When PaPSe [I4/mmm] is calculated with r2SCAN meta-GGA, the average Bader charge of Pa is 1.94 e, the average Bader charge of P is -0.86 e and the average Bader charge of Se is -1.09 e.
We ran r2SCAN+rVV10 on BaGa₂Sb₂ [R-3m] and found that its interband imaginary permittivity ε″ at 3 eV is 20 and its interband imaginary permittivity ε″ at 5 eV is 8.3.
When MnP-type WP [Pnma] is calculated with r2SCAN meta-GGA, the 11 component of the elastic stiffness tensor in Voigt notation is 348 GPa, the 12 component of the elastic stiffness tensor in Voigt notation is 120 GPa, the 13 component of the elastic stiffness tensor in Voigt notation is 206 GPa, the 22 component of the elastic stiffness tensor in Voigt notation is 331 GPa, the 23 component of the elastic stiffness tensor in Voigt notation is 158 GPa and the 33 component of the elastic stiffness tensor in Voigt notation is 480 GPa.
When Pt₅Ge₂ [P4/mmm] is calculated with r2SCAN meta-GGA, the absorption cross section per unit volume of a small sphere in water from 400 to 700 nm is 9.4 μm²/μm³ and the absorption cross section per unit volume of a small sphere in water from 700 to 1350 nm is 1.7 μm²/μm³.
When CaAuZn₂Ga [Imm2] is calculated with r2SCAN meta-GGA, the absorption cross section per unit volume of a small sphere in water from 400 to 700 nm is 23 μm²/μm³ and the absorption cross section per unit volume of a small sphere in water from 700 to 1350 nm is 4.1 μm²/μm³.
We ran r2SCAN meta-GGA on FePt₄ZnGa₂ [P4/mmm] and found that its unsigned on-site spin magnetic moment (Fe, w/ SOC) is 3.28 μ_B.
We ran r2SCAN meta-GGA on Pd₈BBi₂ [C2/m] and found that its unscreened plasma frequency is 4.13 eV, its Fermi velocity v_F (rms) is 5.32 ×10⁵ m/s, its resistivity–mean free path product (ρλ) is 16.5 ×10⁻¹⁶ Ω m², its minimum plasma frequency is 3.27 eV, its largest principal plasma frequency is 5.40 eV and its ρ × λ (best axis) is 10.5 ×10⁻¹⁶ Ω m².
We ran r2SCAN+rVV10 on C₂₈H₂₂Cd₃O₂₀P₄ [P-1] and found that its electron effective mass at 3° from the a axis is 2.3 m₀, its conduction-band effective mass 19° off the ac-plane normal is 15 m₀ and its electron effective mass at 4° from [01−1] is 30 m₀.
We ran r2SCAN meta-GGA on Ba₃CaRhO₆ [R-3c] and found that its effective density of states at the valence band edge at 300 K is 2.4e+20 cm⁻³, its splitting between the top valence band and the next same-spin band is 0.02 eV and its separation of the valence-band edges of the two spin channels is 0.16 eV.
When C₅H₆N₁₀O [P-1] is calculated with r2SCAN+rVV10, the C 2p orbital occupancy per atom is 2.1, the C 2p-band center vs. VBM (occupied states) is -6.55 eV, the H 1s orbital occupancy per atom is 0.5, the H 1s-band center vs. VBM (occupied states) is -7.68 eV, the O 2p orbital occupancy per atom is 3.8 and the O 2p-band center vs. VBM (occupied states) is -6.03 eV.
We ran r2SCAN meta-GGA on Cd2MnS3 [Cm] and found that its maximum spin moment within an atomic sphere is 4.22 μ_B.
We ran r2SCAN meta-GGA on TlCu₂ZrF₈ [C2/m] and found that its mean atomic volume is 16 A^3/atom.
When BiSe₂Br₄ [P-1] is calculated with r2SCAN+rVV10, the average Bader charge of Bi is 1.51 e, the average Bader charge of Se is 0.28 e and the average Bader charge of Br is -0.52 e.
We ran r2SCAN meta-GGA on CsTc(O₂)₂NCl [P2₁2₁2₁] and found that its n-type DOS effective mass is 15 m₀, its N_C (300 K) is 1.5e+21 cm⁻³, its splitting between the lowest and second-lowest conduction bands is 0.00 eV, its hole eff. mass is 38 m₀, its m_h* (DOS) is 22 m₀ and its effective density of states at the valence band edge at 300 K is 2.6e+21 cm⁻³.
We ran r2SCAN+rVV10 on TaNTe [R-3m] (remark: metallic, and in good metals electrons carry most of the heat) and found that its Pugh's ratio B/G is 2.24, its longitudinal elastic wave velocity (v_l) is 3.26 km/s, its S-wave velocity V_S is 1.73 km/s, its mean sound speed is 1.93 km/s, its Debye temperature θ_D is 216 K and its minimum lattice thermal conductivity is 0.53 W m⁻¹ K⁻¹.
We ran r2SCAN meta-GGA on Ca₂Ni₂Ge [C2/c] and found that its width of the hyperbolic region is 0.00 eV and its average interband contribution to Im(ε) in the 800–2500 nm range is 27.
We ran r2SCAN meta-GGA on CaCoHf₂N₄ [Cmcm] and found that its absolute value of the nuclear quadrupole coupling constant of cobalt is 29.8 MHz, its highest Co NQR frequency is 5.80 MHz, its Hf-site V_zz is 6.66 ×10²¹ V/m², its Hf-site field-gradient asymmetry parameter is 0.35, its absolute value of the nuclear quadrupole coupling constant of hafnium is 542 MHz and its highest Hf NQR frequency is 115 MHz.
We ran r2SCAN+rVV10 on Rb₂MnCrS₄ [Fddd] and found that its conduction-band effective mass along a is 48 m₀.
When Na₂PbTcCl₈ [P2/m] is calculated with r2SCAN+rVV10, the n-type DOS effective mass is 9.6 m₀, the N_C (300 K) is 7.4e+20 cm⁻³, the splitting between the lowest CB and the next like-spin CB is 0.09 eV, the hole eff. mass is 0.96 m₀, the m_h* (DOS) is 4.4 m₀ and the effective density of states at the valence band edge at 300 K is 2.3e+20 cm⁻³.
When TlMn3(CO3)4 [R32] is calculated with r2SCAN+U, the DOS at E_F with SOC is 0.05 per eV per atom.
We ran r2SCAN meta-GGA on Ti₃AlC [Pm-3m] and found that its Ti 3d orbital occupancy per atom is 2.9, its Ti 3d-band center vs. E_F (occupied states) is -2.22 eV, its Al 3p orbital occupancy per atom is 2.6, its Al 3p-band center vs. E_F (occupied states) is -2.47 eV, its C 2p orbital occupancy per atom is 3.4 and its C 2p-band center vs. E_F (occupied states) is -3.87 eV.
When LiEuH₃ [Pm-3m] is calculated with r2SCAN meta-GGA, the lightness (L*) is 48, the redness (a*) is 2, the yellowness (b*) is 6 and the metric chroma C*_ab is 7.
When Ba₂Cu₂Zn₃ [C2/m] is calculated with r2SCAN meta-GGA, the average Bader volume per Ba atom is 29.3 Å3, the average Bader volume per Cu atom is 19.1 Å3 and the average Bader volume per Zn atom is 20.9 Å3.
When AcBN2 [P-1] is calculated with r2SCAN meta-GGA, the minimum B–N interatomic distance is 1.44 Å and the minimum Ac–N interatomic distance is 2.52 Å.